Computed values

CuV2O6 (copper(II) metavanadate) (space group P-1, No. 2), +1.5% biaxial strain in the (010) plane / DFT-PBEsol (remark: doubtful) / direction-averaged in-plane stress σ_ip (positive for tension): 2.799 GPa
ordered Ta0.75Nb0.25NO (space group Cm, No. 8), -3% biaxial strain in the (100) plane / DFT (r2SCAN) / direction-averaged in-plane stress σ_ip (positive for tension): -10.48 GPa
Sr2HfRuO6 (space group P4/mmm), -0.8% biaxial strain in the (100) plane / DFT-PBE / direction-averaged in-plane stress σ_ip (positive for tension): -2.578 GPa
Cu3PS4 (copper(I) tetrathiophosphate) (space group Pm, No. 6), +1.6% biaxial strain in the (001) plane / DFT-PBEsol (remark: doubtful) / direction-averaged in-plane stress σ_ip (positive for tension): 2.684 GPa